First-principles data

| Crystal | Case | Functional | Remark | Solution energy relative to corundum and monoclinic HfO2 [eV per Al] | Vacuum-level offset of the doped film minus that of the undoped film (dopant-side face relative to the opposite face) [eV] |
|---|---|---|---|---|---|
| a free-standing (101) film of 6 cation layers cut from tetragonal (P42/nmc) HfO2 | indexed on a 3.6 × 3.6 × 5.2 Å cell, 1×2 cell, bare, doped with 2 Al for Hf and 1 O vacancy per 89 Å² cell, dopants in the outermost cation layer | r²SCAN on r²SCAN+rVV10 geometries | not checked against measurements | 0.199 | -0.14 |